DFT results

Crystal & Space group & Case & Functional & Remark & D(E) averaged from about 0.4 eV below to about 0.4 eV above E$_F$ [states/eV per atom] \\
\hline
Hf$_4$Ir$_3$Cu & I4/mmm & zirconium-for-hafnium substitution, 25% Zr & optB88-vdW & - & 0.607 \\
D022 niobium trialuminide & - & - & r2SCAN+rVV10 & - & 0.156 \\
Ti$_6$Al$_2$N & Fm$\bar{3}$m & - & hybrid DFT (HSE06) & doubtful: the cell's symmetry or starting geometry may have kept it from a lower structure & 0.832 \\
Ba$_3$ScZr$_2$O$_9$ & P$\bar{3}$m1 & potassium-for-barium substitution (site 2 of 2), 1 in 6 & TM & - & 0.677 \\
Sc3RuCoGa4 & P3 & - & MGGAC & - & 0.509 \\
Nb$_6$VAl & Pm$\bar{3}$ & molybdenum-for-vanadium substitution, 1 in 4 & rVV10 & - & 1.009 \\
Hf$_3$NbAl$_2$ & P$\bar{3}$m1 & tungsten-for-hafnium substitution (11-fold site), 1 in 18 & r2SCAN+SOC & - & 0.693 \\
Zr$_6$CoSi$_2$ & P31m & neutral vacancy on the silicon sublattice, 27-atom cell & vdW-DF-cx & - & 1.106 \\